DFT results

Tl2BiAsTe4 [P2/m], neutral O interstitial, 32-atom cell, from the pure elements / hybrid DFT (HSE06) (remark: doubtful: it includes the strain energy of another functional's geometry) / defect formation energy 0.58 eV
potassium dichloroiodate(I) (KICl$_{2}$) [R$\bar{3}$m, #166], neutral interstitial I, 28-atom simulation cell, with respect to the elemental phases / r2SCAN+rVV10 (remark: doubtful: it includes the strain energy of another functional's geometry) / defect formation energy 0.30 eV
ScZnIn$_{2}$ [P4/mmm, #123], neutral B interstitial defect, periodic cell with 32 atoms / GAM / D(E) averaged from about 0.4 eV below to about 0.4 eV above E$_{F}$ 0.379 states/eV per atom
Li2RuBr6 [P-31m], sheet, 2 layers / rVV10 / cleaving energy 0.29 J/m^2
Ag2InBS4 [I-4], (100) surface, 5.5 Å film / hybrid DFT (HSE06) / ionisation energy 5.94 eV
Ba$_{2}$Ca$_{2}$ZnCd [Pm, #6] / DFT (PBEsol) / V/N 38.1 A^3/atom
Al3B3P4As2 [P3m1] / DFT (r2SCAN) / a 3.585 Å / c lattice constant 18.04 Å
MgSc2O [R3m], (11-20) surface, 8.0 Å film / DFT (r2SCAN) / D(E) averaged from about 0.2 eV below to about 0.2 eV above E$_{F}$ 0.865 states/eV per atom
Fe$_{2}$SnPb$_{3}$ [Fmm2, #42] / SevenNet-l3i5 (machine-learned potential) / V/N 21.6 A^3/atom
BaNiGe$_{3}$ [Fmm2, #42] / DFT (r2SCAN) / a 6.328 Å / lattice constant b 6.339 Å / c lattice constant 10.10 Å / mass density 6.786 g cm⁻³ / mean NN distance 2.625 Å / average distance between Ni and its 5 nearest neighbours 2.453 Å
RbAgO$_{2}$ [C2/c, #15], (100) surface, d$_{slab}$ = 13.1 Å / DFT (PBEsol) / E$_{vac}$ − E$_{CBM}$ 4.20 eV
PtPd$_{2}$Au [C2/m, #12], (11$\bar{2}$0) surface, d$_{slab}$ = 8.3 Å / DFT (PBEsol) / calculated energy gap 0.00 eV
LaYSn$_{2}$Sb$_{2}$O$_{12}$ [P31m, #157] / DFT (PBEsol) / electron effective mass 0.50 m_e
ScGaN$_{2}$ [C2/m, #12] / hybrid DFT (HSE06) / calculated width of the largest electronic gap close to E$_{F}$ 2.365 eV / calculated HOMO-LUMO gap 2.365 eV
MnTi$_{3}$C$_{2}$As$_{2}$ [P3m1, #156], neutral antisite Mn on the As sublattice (next to 6 Ti), 32-atom simulation cell, with respect to the elemental phases / MACE-MPA-0 (machine-learned potential) / defect formation energy 1.96 eV
Pt2SSe3 [P3m1], neutral S vacancy, 24-atom cell, from the pure elements / rev-vdW-DF2 / defect formation energy 1.96 eV
Au$_{2}$Ag$_{3}$ [Fdd2, #43], (010) surface, d$_{slab}$ = 10.5 Å / r2SCAN+SOC (remark: doubtful: it includes the strain energy of another functional's geometry) / γ$_{surf}$ 0.94 J/m^2
RuIr$_{5}$ [P4/mmm, #123], (110) surface, d$_{slab}$ = 5.7 Å / DFT (LDA) (remark: doubtful) / D(E) averaged from about 0.2 eV below to about 0.2 eV above E$_{F}$ 1.269 states/eV per atom
BeZnSi$_{2}$As$_{4}$ [I$\bar{4}$, #82], Hg dopant on a Zn site, 1-in-4 replacement / DFT (r2SCAN) / energy of substitution 1.25 eV
Tl$_{2}$PbHfS$_{4}$ [C2/c, #15] / sX-LDA / calculated width of the largest electronic gap close to E$_{F}$ 1.058 eV / calculated HOMO-LUMO gap 1.058 eV
Pt$_{7}$Au$_{2}$ [P$\bar{3}$1m, #162], (0001) surface, d$_{slab}$ = 13.7 Å / DFT (PBEsol) / D(E) averaged from about 0.2 eV below to about 0.2 eV above E$_{F}$ 1.512 states/eV per atom
KNa$_{5}$P$_{2}$ [P$\bar{6}$m2, #187] / HSE06@PBE / calculated energy gap 0.81 eV
VCr3 [P4/mmm] / hybrid DFT (HSE06) / D(E) averaged from about 0.4 eV below to about 0.4 eV above E$_{F}$ 0.439 states/eV per atom
CaRu$_{6}$P$_{4}$ [P$\bar{6}$m2, #187], neutral P vacancy (9-fold site), 33-atom simulation cell, with respect to the elemental phases / DFT (r2SCAN) / defect formation energy 5.43 eV